Formula	Case	Functional	Remark	Binding energy of H relative to interstitial H at 5.8 Å into the amorphous HfO2, positive for bound, EF at the a-HfO2 midgap [eV]
defect complex of an oxygen vacancy and an added hydrogen atom near the a-HfO2/a-Al2O3 heterointerface	0.1 Å into the a-Al2O3 from interface 1	HSE06	one site in one model; the defect moves or rebonds away from this site; a lower structure may be missing; the passivant doesn't stay bonded at the defect; its depth differs with its charge; not checked against measurements	-0.45